With r²SCAN+rVV10, we obtain for the polar Pca2₁ phase of HfO2 with 6.25 cat.% Ba and compensating vacancies on 3.12% of O sites (coherent with the (001) plane of the polar phase at 0% biaxial strain, in its own most stable orientation, one SQS supercell (Hf30Ba2O62)) a mean Bader charge on Ba atoms of 1.53 e, a mean Bader charge on Hf atoms of 2.72 e and a mean Bader charge on O atoms of -1.36 e.

Calculations on polar orthorhombic (Pca21) HfO2 with Ba on 3.12% of the cation sites and W on 3.12% of the cation sites (stress-free, one quasi-random Hf30BaWO64 cell) with r²SCAN+rVV10 yield a mean Bader charge on Ba atoms of 1.54 e, a mean Bader charge on Hf atoms of 2.73 e, a mean Bader charge on W atoms of 3.13 e and a mean Bader charge on O atoms of -1.35 e.